When a (11-20)-oriented surface of rhombohedral CdAlSbS [R3m] (10.6 Å film) is calculated with PBEsol+D3(BJ), the ionization energy is 5.12 eV.

When a (110)-oriented surface of monoclinic Tl2Pb2Se3 [C2/m] (4.1 Å film) is calculated with GAM, the ionization energy is 4.50 eV.

When a (001)-oriented surface of triclinic Cs2Hg3Ge2S8 [P-1] (8.5 Å film) is calculated with r2SCAN, the ionization energy is 5.97 eV.

We ran N12-SX on the (010) surface of Bi3PS3 [P21/m] (4.1 Å film) and found that its ionization energy is 5.45 eV.

We ran r2SCAN on the (11-20) surface of PbGeTeO6 [P312] (10.2 Å film) and found that its ionization energy is 7.46 eV.

When a (100)-oriented surface of tetragonal KGaPo2 [I4/mcm] (8.7 Å film) is calculated with r2SCAN, the ionization energy is 5.20 eV.

When a sheet of In2Ga4Te3S3 [Cm] (2 layers) is calculated with r²SCAN+D3(BJ) (remark: doubtful), the ionization energy is 5.82 eV.

We ran MS1 on the (100) surface of SnSe3 [P21/m] (5.6 Å film) and found that its ionization energy is 4.92 eV.

When a (110)-oriented surface of orthorhombic Ag2GeS2Se [Cmc2_1] (18.0 Å film) is calculated with vdW-DF3-opt2, the ionization energy is 5.77 eV.

We ran MS1 on a nanosheet of monoclinic ScSb5Se3Te6 [Cm] (1 layer) (remark: doubtful) and found that its ionization energy is 5.12 eV.

When a (010)-oriented surface of monoclinic Ga3BNAs3 [Cm] (9.1 Å film) is calculated with r²SCAN+rVV10, the ionization energy is 5.13 eV.

When the (010) surface of MgBi2O4 [C2/m] (8.4 Å film) is calculated with PBEsol, the ionization energy is 5.16 eV.